CdBe$_{4}$Te$_{5}$ (C2) was studied in an optimally tuned hybrid (PBE-based), where its tuned fraction of short-range exact exchange equals 35.6 % and its position variance ⟨r²⟩ − ⟨r⟩² of the tuning Wannier function equals 3.36 Å².

Within an optimally tuned hybrid (PBE-based), ordered Mg$_{0.4}$Cd$_{0.2}$Zn$_{0.4}$S (Pmm2) is found to have a tuned fraction of short-range exact exchange of 37.1 % and a position variance ⟨r²⟩ − ⟨r⟩² of the tuning Wannier function of 2.39 Å².